DFT results

HSEsol gives a sheet of WS2 (two layers, turned 180°, S over W) a computed E$_g$ of 1.92 eV.

r2SCAN+rVV10 gives an isolated sheet of molybdenum(IV) selenide an EA of 3.86 eV.

PBE predicts that Nb$_2$Zr$_2$TaHfN$_6$ (P3m1, No. 156) (1 + 1 superlattice) has an enthalpy of formation of -1.33 eV per atom.

PBEsol gives Ga$_2$Al$_2$P$_2$AsSb (P$\bar{4}$, No. 81) (2 + 2 superlattice) a computed E$_g$ of 0.92 eV.

LDA predicts that a 2D sheet of Cd2AsBr (bilayer, parallel stacking, Cd over Cd) (remark: doubtful) has a vacuum work function of 4.80 eV.

r2SCAN+D3(BJ) gives an isolated sheet of Sb$_2$SeTe$_2$ (two layers, parallel, Te over Te) (remark: doubtful) an ionization energy of 5.37 eV.

HSEsol predicts that an isolated sheet of iron diiodide (remark: doubtful: this k-mesh is coarse for a metal) has a vacuum work function of 5.21 eV.

PBE+D3(BJ) gives an isolated sheet of MoSeTe (two layers, parallel, Te over Se) a bilayer binding energy of 0.361 J m-2.

PBEsol predicts that Sn$_3$HfSe$_4$S$_4$ (R3m, No. 160) (1 + 1 superlattice) has an enthalpy of formation of -0.60 eV per atom.

PBEsol predicts that CoFeB$_2$ (Pmn2$_1$, No. 31) (remark: doubtful: it includes the strain energy of another functional's geometry) has an enthalpy of formation of -0.43 eV per atom.

EAM (force field) gives Cu$_2$NiCoTi$_4$ (P4mm, No. 99) (1 + 1 superlattice) a θ$_D$ from elastic constants of 329.0 K.

SevenNet-0 (machine-learned potential) gives NbTaCS (Imm2, No. 44) an enthalpy of formation of -0.59 eV per atom.

PBE gives LaHO$_2$ (P2$_1$/m, No. 11) a volume per atom of 13.8 Å³ per atom.

PBE predicts that LaGdGe$_2$Sn$_2$ (I$\bar{4}$m2, No. 119) (1 + 1 superlattice) has a volume per atom of 26.9 Å³ per atom.

r2SCAN predicts that Ga$_4$PAsBiSb (Cm, No. 8) (1 + 1 superlattice) has a D$_{calc}$ of 5.762 g cm⁻³, a mean NN distance of 2.475 Å, a cell parameter a of 13.89 Å, a lattice parameter b of 4.169 Å, a unit cell dimension c of 7.231 Å and an angle β between the conventional lattice vectors a and c of 99.97 degrees.

PBE gives CsKNa2Au4 (Pmmm) (2 + 2 superlattice) an enthalpy of formation of -0.25 eV per atom.

LDA gives SnCaF$_2$I$_2$ (P4mm, No. 99) an incompressibility of 33 GPa.

PBE predicts that Sn$_2$NiFeTi$_2$ (P$\bar{4}$m2, No. 115) (2 + 2 superlattice) has a DOS within ~0.4 eV of E$_F$ of 0.776 states/eV per atom, a spin polarisation in the vicinity of the Fermi level of -34.86 % and a maximum spin magnetic moment on a single atom of 1.522 μ_B.

PBE+D3(BJ) predicts that an isolated sheet of indium(II) sulfide has an EA of 4.51 eV.

LDA gives AlBNP (P$\bar{6}$m2, No. 187) (remark: doubtful: it includes the strain energy of another functional's geometry) an enthalpy of formation of -0.58 eV per atom.

LDA predicts that Zn2GeSe2S2 (Fmm2) (3 + 3 superlattice) has a volume per atom of 21.3 Å³ per atom.

PBEsol predicts that AlGaSb$_2$ (Cm, No. 8) has a hole effective mass m$_h$* harmonically averaged over directions of 0.101 mₑ.

r2SCAN gives Cu$_3$NiCo$_4$ (P2, No. 3) (remark: doubtful: it includes the strain energy of another functional's geometry) an enthalpy of formation of 0.11 eV per atom.

r2SCAN predicts that a sheet of PbBr2 (two layers, turned 180°, Br over Pb) has an EA of 4.12 eV.

LDA gives an isolated sheet of BiSbS$_3$ (two layers, parallel, S over S) an EA of 5.35 eV.

PET-OMat-S (machine-learned potential) gives PtFeB$_2$ (Pmc2$_1$, No. 26) a G$_{Hill}$ of 61.16 GPa, an E$_{VRH}$ of 167.2 GPa, a maximum phonon frequency at Γ (simulation cell) of 653.7 1/cm, a ν$_{VRH}$ of 0.367, a longitudinal sound speed in the polycrystalline material of 4.930 km/s and a transverse sound velocity v$_t$ of the polycrystalline aggregate of 2.260 km/s.

PW91 predicts that ZnPtY (I4mm, No. 107) has a DOS within ~0.4 eV of E$_F$ of 0.404 states/eV per atom.

rSCAN predicts that ordered W0.5Mo0.5PAs (No. 8) has a computed E$_g$ of 0.00 eV.

r2SCAN+rVV10 gives CoMnLa$_2$Si$_2$ (P$\bar{4}$m2, No. 115) (remark: doubtful: the average over energy may be far from the value at the Fermi level itself, and can even change the other way) a DOS within ~0.4 eV of E$_F$ of 0.785 states/eV per atom.

PBEsol gives Zn$_2$NiPd (Pmmm, No. 47) a volume per atom of 12.6 Å³ per atom.

MS2 gives GaAl$_2$P$_2$As (Imm2, No. 44) a hole effective mass m$_h$* harmonically averaged over directions of 0.311 mₑ.

LDA predicts that ZrClF (P6$_3$/mmc, No. 194) has an enthalpy of formation of -2.08 eV per atom.